DFT results

Rb2SnO2S (space group Cmcm) was studied in r2SCAN shifted to the HSE06 gap, where its refractive index at 589 nm (along a) equals 1.85, its refractive index at 589 nm (along b) equals 1.94 and its refractive index at 589 nm (along c) equals 1.89.
Pb2HgI4 (space group R-3m) was studied in r2SCAN+rVV10 shifted to the HSE06 gap, where its refractive index at 589 nm (across c) equals 2.73 and its refractive index at 589 nm (along c) equals 2.77.
Within r2SCAN+rVV10 shifted to the HSE06 gap, C34H28O2 (space group P-1) is found to have a refractive index at 589 nm (at 13° from a) of 1.75, a refractive index at 589 nm (at 30° from c) of 1.83 and a refractive index at 589 nm (at 49° from b) of 1.96.
Mg2AlO2(BO3) (space group Pbam) was studied in r2SCAN shifted to the HSE06 gap, where its refractive index at 589 nm (along a) equals 1.69, its refractive index at 589 nm (along b) equals 1.69 and its refractive index at 589 nm (along c) equals 1.66.
Y2NiRhO6 (space group C2/m) was studied in r2SCAN+U shifted to the HSE06 gap, where its refractive index at 589 nm (at 34° from b) equals 2.28, its refractive index at 589 nm (at 61° from c) equals 2.28 and its refractive index at 589 nm (at 33° from c) equals 2.69.
Within r2SCAN+rVV10 shifted to the HSE06 gap, Rb3PaS8 (space group I-42m) is found to have a refractive index at 589 nm (across c) of 2.19 and a refractive index at 589 nm (along c) of 2.39.
Within r2SCAN+rVV10 shifted to the HSE06 gap, CsRbNbCl6 (space group P-31c) is found to have a refractive index at 589 nm (across c) of 1.71 and a refractive index at 589 nm (along c) of 1.66.
Within r2SCAN+rVV10 shifted to the HSE06 gap, LiSr2InBr6 (space group R3) is found to have a refractive index at 589 nm (across c) of 1.92 and a refractive index at 589 nm (along c) of 1.91.